crystal & symmetry & system & functional & remark & result \\
\hline
monoclinic AuIn6Bi2 & #10 & (100) slab, 13.4-Å-thick slab & PBEsol & - & average DOS within approximately ±0.2 eV of the Fermi level 0.446 states/eV per atom \\
tetragonal Zr3Pd2In & #123 & - & mTASK & - & average DOS within approximately ±0.2 eV of the Fermi level 0.702 states/eV per atom \\
cubic TiRuCoAl & #216 & (110) slab, 4.2-Å-thick slab & r2SCAN & doubtful: the k-mesh, or the interpolation on it, may be too coarse & average DOS within approximately ±0.2 eV of the Fermi level 0.695 states/eV per atom \\
trigonal BaSrAg2Zn2 & #164 & - & optB88-vdW & - & average DOS within approximately ±0.2 eV of the Fermi level 0.601 states/eV per atom \\
orthorhombic CoPt3 & #47 & (110) slab, 8.8-Å-thick slab & HSE06 & - & average DOS within approximately ±0.2 eV of the Fermi level 0.427 states/eV per atom; spin polarisation in the vicinity of the Fermi level -9.52 %; maximum site-projected spin moment 2.549 Bohr magnetons \\
hexagonal Sc2InN & #194 & (10-10) slab, 5.6-Å-thick slab & PBEsol & - & average DOS within approximately ±0.2 eV of the Fermi level 0.909 states/eV per atom \\
MgRuO4 & - & thin film exposing the (001) face, film thickness ca. 8 Å, Miller indices {101} in the underlying tetragonal lattice, Se substitution at the outermost O positions & PBEsol & - & average DOS within approximately ±0.2 eV of the Fermi level 0.552 states/eV per atom; spin polarisation in the vicinity of the Fermi level 31.35 %; maximum site-projected spin moment 0.826 Bohr magnetons \\
Ti2Si & I4/mcm & (100) surface, 6.1 Å film & HSE12s & - & average DOS within approximately ±0.2 eV of the Fermi level 0.559 states/eV per atom \\
TiCrC & R3m & (11-20) surface, 8.9 Å film & PBEsol & - & average DOS within approximately ±0.2 eV of the Fermi level 0.736 states/eV per atom \\
Pd7Ag6 & R-3m & (10-11) surface, 8.8 Å film & HSE06 & - & average DOS within approximately ±0.2 eV of the Fermi level 0.397 states/eV per atom \\
CaZn2GaSi & - & (100) film, about 8 Å thick (on the ordered crystal's own axes), with La for the outermost Ca & OFR2 & doubtful & average DOS within approximately ±0.2 eV of the Fermi level 0.223 states/eV per atom \\
tetragonal Mn2Pd3 & #139 & (001) slab, 15.5-Å-thick slab & r2SCAN & not the ground state & average DOS within approximately ±0.2 eV of the Fermi level 0.382 states/eV per atom; spin polarisation in the vicinity of the Fermi level -30.08 %; maximum site-projected spin moment 4.240 Bohr magnetons \\